Simulation summary

When Er2Ru2O7 (Fd-3m) (at 300 K) is calculated with r2SCAN meta-GGA, the frequency below which phonons contribute 50% of κL in 100 nm grains is 61 cm-1 and the frequency below which phonons contribute 90% of κL in 100 nm grains is 261 cm-1.

When electron transport in natrite (Na₂CO₃) is calculated with HSE06 + spin-orbit coupling, the Seebeck coefficient at 600 K and a carrier concentration of 1e+18 cm⁻³ is -521 uV/K, the Seebeck coefficient at 600 K and a carrier concentration of 1e+19 cm⁻³ is -325 uV/K and the Seebeck coefficient at 600 K and a carrier concentration of 1e+20 cm⁻³ is -144 uV/K.

When Li₂GeO₃ (Cmc2₁) (300 K) is calculated with r2SCAN meta-GGA, the frequency below which phonons contribute 50% of κL in 100 nm grains is 102 cm-1 and the frequency below which phonons contribute 90% of κL in 100 nm grains is 292 cm-1.

We ran r2SCAN+U on BaNiTeO₆ (P312) and found that its static dielectric constant is 10.5.

We ran r2SCAN meta-GGA on ordered Mg₀.₇₅Cd₀.₂₅Te (P-43m) and found that its 1D RMS atomic displacement (Mg, 0 K) is 6.3 pm, its 1D RMS atomic displacement (Mg, 300 K) is 13.8 pm, its 1D RMS atomic displacement (Cd, 0 K) is 4.8 pm, its 1D RMS atomic displacement (Cd, 300 K) is 14.6 pm, its 1D RMS atomic displacement (Te, 0 K) is 4.4 pm and its 1D RMS atomic displacement (Te, 300 K) is 12.6 pm.

When ThNBr (P4/nmm) is calculated with r2SCAN and r2SCAN+rVV10, the maximum polar LO phonon wavenumber is 630 cm-1.

When rutile ZnF₂ is calculated with r2SCAN meta-GGA, the high-frequency dielectric constant ε∞ is 2.42, the ε_ionic is 5.11, the refractive index is 1.55, the birefringence magnitude is 0.032, the below-bandgap Fresnel reflectance is 0.047 and the electronic contribution to the polarizability is 2.65 Å³ per formula unit. In the lab, it shows a refractive index of 1.497 (rutile, single crystal).

When electrons in Cd4BeSe5 (I-4) is calculated with r2SCAN + spin-orbit coupling, the Seebeck coefficient at 300 K and a carrier concentration of 1e+18 cm⁻³ is -236 uV/K, the Seebeck coefficient at 300 K and a carrier concentration of 1e+19 cm⁻³ is -84 uV/K and the Seebeck coefficient at 300 K and a carrier concentration of 1e+20 cm⁻³ is -23 uV/K.